{"compound": "aminated (001) surface of monoclinic HfO2 with bridging NH2 and OH densities of 3.8 and 3.8 nm⁻², respectively", "system": "reaction N-H* + RuO4 → N-RuO3(OH)* (with one of the surface's N pulled off it and onto the Ru in the product's settled form), 1.06 nm² supercell", "method": "optB88-vdW//r²SCAN+rVV10", "remark": "r2SCAN+rVV10 missed its lab check on barriers; the slab has a lower form", "transition-state energy (relative to the separated reactants) [eV]": 0.74}